DFT results

gas-phase dissociation ReMe → Re + CH3 | CCSD(T)//ωB97X-D3(BJ) (remark: not checked against measurements) | BDE at 0 K: 1.92 eV
the gas-phase dissociation BFBr2 → BFBr + Br | B2GP-PLYP-D3(BJ)//ωB97X-D3(BJ) (remark: not checked against measurements) | BDE at 0 K: 4.24 eV
gas-phase dissociation GeH3Ph → GeH3 + Ph | r2SCAN-D4//ωB97X-D3(BJ) (remark: not checked against measurements) | BDE at 0 K: 3.43 eV
gas-phase dissociation NiCl2(cod) → NiCl2 + cod, cod: 1,5-cyclooctadiene | r2SCAN-D4//ωB97X-D3(BJ) (remark: not checked against measurements) | BDE at 0 K: 1.34 eV
reaction AgCl(CO)(g) → AgCl(g) + CO(g) | PBE0-D3(BJ)//ωB97X-D3(BJ) (remark: not checked against measurements) | BDE at 0 K: 1.18 eV
gas-phase dissociation GaF3(NCMe) → GaF3 + MeCN, NCMe: acetonitrile | PBE0-D3(BJ)//ωB97X-D3(BJ) (remark: not checked against measurements) | BDE at 0 K: 1.17 eV
gas-phase dissociation MoCl5(NHMe) → MoCl5 + NHMe | r2SCAN-D4//ωB97X-D3(BJ) (remark: not checked against measurements) | BDE at 0 K: 1.60 eV
Cl atom loss from gaseous SiClBr to form SiBr | B2GP-PLYP-D3(BJ)//ωB97X-D3(BJ) (remark: not checked against measurements) | BDE at 0 K: 4.33 eV
the gas-phase dissociation RuCl2(NH2) → RuCl(NH2) + Cl | PBE0-D3(BJ)//ωB97X-D3(BJ) (remark: not checked against measurements) | BDE at 0 K: 3.12 eV
reaction TeH(SH)(g) → TeH(g) + SH(g) | r2SCAN-D4//ωB97X-D3(BJ) (remark: not checked against measurements) | BDE at 0 K: 2.09 eV
the gas-phase dissociation NMe2Pr → (CH3)2NCHCH2CH3 + H, parent molecule: N,N-dimethylpropylamine | CCSD(T)//ωB97X-D3(BJ) (remark: not checked against measurements) | BDE at 0 K: 3.92 eV
Cl atom loss from gaseous SiOClBr to form SiOBr | ωB97M-V//ωB97X-D3(BJ) (remark: not checked against measurements) | BDE at 0 K: 4.27 eV